Computed values

Within r²SCAN, a neutral Vac_Mo center in Ba2TiMoO6 (space group #225) (40-atom cell) is found to have an average displacement of first-nearest-neighbor atoms away from the defect site of 0.197 Å and a max. displacement of host atoms of 0.204 Å.

Within r²SCAN, a neutral Mg vacancy (site 3 of 3) in CaMg6VO8 (space group P4/mmm) (32-atom cell) is found to have an average displacement of first-nearest-neighbor atoms away from the defect site of 0.149 Å and a max. displacement of host atoms of 0.255 Å.